Computed values

According to vdW-DF3-opt1, the (10-11) surface of Pd2CuSn4 (space group R-3m) (11.0 Å film) (remark: doubtful: it includes the strain energy of another functional's geometry) has a surface energy γ of 0.8 J/m^2.

According to HSE06, the (010) surface of AgHg2InS4 (space group Cm) (10.3 Å film) has a calculated E_g of 1.8 eV.

At the r2SCAN level, SrCoGe2 (space group R-3m) shows a length of lattice vector a of 4.041 angstrom and a cell length c of 17.07 angstrom.

According to PBEsol, CuSr2Si(11-20) surface (space group R3m) (10.4 Å film) has a surface energy γ of 0.7 J/m^2.

At the AM05 level, Hf3ZrO8 (space group Pm) shows a calculated maximum bandgap in the neighbourhood of the Fermi energy of 3.180 eV and a calculated gap between the highest occupied and lowest unoccupied levels of 3.180 eV.

According to SG4, a scandium atom occupying a zirconium lattice site in CuAgZr (space group P-6m2) (1 in 12) has a near-Fermi-level density of states (DOS, window half-width ≈ 0.4 eV) of 0.673 states/eV per atom.

At the r²SCAN-L level, Pd7SeTe8 (space group C2/m) (middle pair) shows a near-Fermi-level density of states (DOS, window half-width ≈ 0.4 eV) of 0.560 states/eV per atom.

According to PBEsol, a lead atom occupying an indium lattice site in InIr2W (space group P4/mmm) (1 in 8) has a substitutional energy of 1.6 eV.